When Cd2SeTe in I-42d, tetragonal is calculated with PBEsol, the compression modulus is 47 GPa. We ran optB88-vdW on Hf2S6Sn in P-31m, trigonal and found that its mh* (harmonic average over directions) is 0.883 m_0.